crystal, space group, system, functional, remark, result
TiB₂, P6/mmm, "N at an interstitial site (Nᵢ), a further low-energy site, N surrounded by 2 B and 3 Ti, offset 1.61 Å from the closest undisplaced B position", r2SCAN, not checked against measurements, "energy relative to r2SCAN's most stable site (N next to 2 B, host B displaced off the lattice sites), without zero-point energy 0.10 eV"
Mo₃Si, Pm3̄n, "Cl at an interstitial site (Clᵢ), a further low-energy site, Cl surrounded by 1 Si and 3 Mo, offset 1.39 Å from the closest undisplaced Si position", RPBE on rescaled r²SCAN geometries, not checked against measurements, "energy above the r2SCAN ground-state configuration (Cl coordinated by 1 Si and 3 Mo, ZPE not included) 0.07 eV"